Computed values

With GGA-PBEsol, we obtain for the (010) surface of Cd4ZnSe2Te3 [Imm2] (6.6 Å film) a surface energy of 0.3 J/m2.

Calculations on a (001) slab of NbPtGe [Pnma] (film thickness 15.0 Å) with GGA-PBEsol yield a surface energy of 2.0 J/m2.

Calculations on the (110) surface of TiTaMo2 [P4mm] (8.9 Å film) with GGA-PBEsol yield a surface energy of 2.6 J/m2.

With N12, we obtain for a (11-20) slab of SrCaCu2P2 [P-3m1] (film thickness 4.0 Å) (remark: doubtful: it includes the strain energy of another functional's geometry) a surface energy of 0.9 J/m2.

Calculations on a (100) slab of LaCo2P2 [P4/nmm] (film thickness 6.0 Å) with GGA-PBEsol yield a surface energy of 1.5 J/m2.

Calculations on a (110) slab of Hf2RuRh [P4/mmm] (film thickness 9.1 Å) with vdW-DF3-opt2 yield a surface energy of 2.0 J/m2.

With LDA, we obtain for the (100) surface of Ba2SnBi2 [P4/mbm] (8.4 Å film) (remark: doubtful: it includes the strain energy of another functional's geometry) a surface energy of 0.6 J/m2.

Calculations on a (100) slab of SrAl2TiO6 [C2/c] (film thickness 7.8 Å) with LDA (remark: doubtful: it includes the strain energy of another functional's geometry) yield a surface energy of 0.7 J/m2.